DFT results

According to DFT-HSE06, a (001)-oriented BaAs3 surface (P21/c) (thickness t = 8.5 Å) has a calculated smallest direct gap of 0.900 eV.
At the DFT-HSE06 level, Zr4NiSn (P4/mcc) shows a density of states within about 0.4 eV of the Fermi level of 0.805 states/eV per atom.
At the DFT-HSE06 level, Sb substituting for P (4-fold site) in MgP4 (P21/c) (1 in 32) shows a calculated widest gap near the Fermi level of 1.026 eV and a calculated gap between filled and empty levels of 1.026 eV.
According to PET-OMat-S (machine-learned potential), Ga-site In (site 2 of 6) in Ga3P2As (P3m1) (1-in-24 replacement) has a substitution energy of 0.4 eV.